Ti8TaW11N20 (space group Pm, no. 6) was studied in r2SCAN, where its bulk modulus equals 360 GPa.
Within r2SCAN, Cr2GeO6 (space group Pmn2_1, no. 31) is found to have a formation energy of -2.05 eV/atom.
Within r2SCAN, Hf2NbC2N (space group Immm, no. 71) is found to have a density of 11.45 g/cm³, an energy above competing phases of 47 meV/atom, a cohesive energy of 7.74 eV/atom and a states at Fermi level of 0.27 per eV per atom.
Co7IrPt24 (space group Pm-3m) was studied in r2SCAN, where its formation energy equals -0.11 eV/atom.
Within r2SCAN, CdIn2GeN4 (space group I-4, no. 82) is found to have a bulk modulus of 151 GPa.
YAl3O6 (space group C2/c, no. 15) was studied in the study of doping limits (r2SCAN, against HSE06's band edges), where its n-type doping limit below the conduction-band bottom equals 0.39 eV and its p-type doping limit above the valence-band top equals 1.12 eV.
Within r2SCAN, Mg9In2N8 (space group C2) is found to have a bulk modulus of 113 GPa.
the La3GaN (221) surface (space group Pm-3m, no. 221) was studied in r2SCAN, where its surface energy equals 0.96 J/m2.
Al4Si13C15PN3 (space group P3) was studied in HSE06, where its calculated band gap equals 2.63 eV.
A neutral Te-site vacancy in Mg9Zn2As4Te5 (space group R-3m, no. 166) (Te-rich regime) was studied in r2SCAN+rVV10, where its formation energy equals 3.24 eV.
CsScIr5Ge2 (space group P4/mmm) was studied in r2SCAN, where its formation energy equals -0.43 eV/atom.
Within r2SCAN, the MgHf5N6 (131) surface (space group C2/m, no. 12) is found to have a surface energy of 1.65 J/m2.
Zr2Cu2As3 (space group P6_3/mmc, no. 194) was studied in r2SCAN, where its density equals 6.95 g/cm³, its energy above competing phases equals 14 meV/atom, its cohesive energy equals 4.75 eV/atom and its states at Fermi level equals 0.30 per eV per atom.
Zr2InCSb (space group R3m, no. 160) was studied in r2SCAN, where its density equals 7.14 g/cm³, its cohesive energy equals 5.45 eV/atom and its states at Fermi level equals 0.388 per eV per atom.
LiMgRhF6 (space group P42nm) was studied in r2SCAN, where its volume equals 10.9 Å³/atom.
Rb2BaCa2HfO6 (space group C2/m) was studied in HSEsol, where its net magnetic moment equals 0.00 μB/atom.